tetragonal Cu8MgZn15Al8S32 (I-4) by B3LYP => V/N 20.2 Å3/atom
NiAs-type scandium monotelluride (P63/mmc) by DFT (r2SCAN) => magnetic moment 0.00 μ_B/atom
YPd4Si2 (Pnma), (410) surface by DFT (r2SCAN) => r2SCAN molecular adsorption energy of N2 -0.41 eV
orthorhombic HfTaRe(013) (Imma) by DFT (r2SCAN) => vacuum work function 3.99 eV
LaGeSe3 (P21/c) by r2SCAN+rVV10 => ρ_calc 5.60 g cm⁻³, ΔE vs. competing phases 1 meV per atom, cohesive energy of the solid 4.61 eV atom⁻¹
tetragonal La2Ni2Cd (P4/mbm) by r2SCAN+rVV10 => V/N 21.9 Å3/atom
TiIrCu (P63/mmc) by DFT (r2SCAN) => ρ_calc 12.32 g cm⁻³, ΔE vs. competing phases 152 meV per atom, cohesive energy of the solid 5.72 eV atom⁻¹, total density of states (TDOS) at EF 0.48 per eV per atom
tetragonal LaZn11(110) (I41/amd) by DFT (r2SCAN) => surface energy per unit area 1.18 J/m^2
tetragonal ScNbN2 (P4/mmm) by r2SCAN+rVV10 => magnetic moment 0.00 μ_B/atom
tetragonal LaPd2Au (P4/mmm) by DFT (r2SCAN) => magnetic moment 0.00 μ_B/atom
trigonal Sr2InGe3 (P3m1) by DFT (r2SCAN) => bulk modulus K 46 GPa
orthorhombic La(CN2)F (Cmcm) by evGW0 from r2SCAN => evGW0 direct band gap 5.87 eV
monoclinic In36OsTe17Se18 (Cm) by r2SCAN+rVV10 => largest atomic magnetic moment 1.25 μB, μ0M 0.00 T, min(E_non-FM) − EFM -4 meV per magnetic atom
spinel Cu2GeO4 by DFT (r2SCAN) => G-modulus 55 GPa, elastic modulus (E) 142 GPa
tetragonal AgCd2AlSe4 (I-42m) by r2SCAN+rVV10 => calculated Eg^dir 1.28 eV
tetragonal SrLa2Se4 (I-42d), point defect v_La^{0} by r2SCAN+rVV10 => change in net magnetic moment per vacancy 1 μB
Co2B (I4/mcm), (332) surface by DFT (r2SCAN) => surface energy per unit area 2.77 J/m^2
hexagonal CoGa2Al6 (P-62m) by DFT (r2SCAN) => ρ_calc 4.25 g cm⁻³, ΔE vs. competing phases 54 meV per atom, cohesive energy of the solid 3.67 eV atom⁻¹, total density of states (TDOS) at EF 0.26 per eV per atom
NiGaGe (F-43m) by RPA on RPBE's orbitals, for r2SCAN's lowest face => RPA surface energy 1.38 J/m^2
orthorhombic K3Sb2Cl9 (Pnma) by hybrid DFT (HSE06) => calculated Eg^dir 3.59 eV
orthorhombic FeTe (iron telluride) (Cmme) by hybrid DFT (HSE06) => calculated Eg^dir 1.13 eV
VAgAl (P4/nmm), (001) surface by DFT (r2SCAN) => vacuum work function 4.53 eV
InAlTe3 (Cc) by an optimally tuned hybrid (PBE-based) => tuned amount of Fock exchange in the short range 33.5 %, WF spread Ω for the orbital used to tune the hybrid 3.07 Å²
rhombohedral WMo7(12-32) (R-3m) by DFT (r2SCAN) => surface energy per unit area 3.19 J/m^2
orthorhombic Ca3Ni4Ge4 (Immm) by DFT (r2SCAN) => formation energy -0.55 eV atom⁻¹
rhombohedral LiCu3S3 (R3m), point defect v_Cu^{0} by DFT (r2SCAN) => change in net magnetic moment per vacancy 0.00 μB
FeCo4Al (P3m1) by DFT (r2SCAN) => bulk modulus K 186 GPa
rhombohedral Bi2SnTe4 (R-3m) by HSE06+D3 => calculated Eg^dir 0.62 eV, calculated E_gap with SO coupling 0.06 eV, ρ_calc 7.78 g cm⁻³, ΔE vs. competing phases -1 meV per atom; vs expt.: density 7.49 g/cm³ (trigonal, calculated from lattice parameters)
orthorhombic ZrWSi(101) (Pnma) by DFT (PBEsol) => vacuum work function 3.76 eV
YCoSc6Br12 (R-3) by r2SCAN+rVV10 => magnetic moment 0.00 μ_B/atom
orthorhombic Sc6Co5 (Immm) by DFT (r2SCAN) => current spin polarization (I_maj − I_min)/(I_maj + I_min) 0.00 %, minimum plasma frequency over all directions 1.67 eV, maximum directional plasma frequency ωp,max 2.84 eV, resistivity scaling figure of merit ρ0 × λ 29.3 10⁻¹⁶ Ω m², ρλ figure of merit along the optimum axis 23.7 10⁻¹⁶ Ω m², resistivity–mean free path product along the least favorable axis 51.0 10⁻¹⁶ Ω m²
tetragonal Fe8Pt(301) (I4/mmm) by DFT (r2SCAN) => vacuum work function 4.85 eV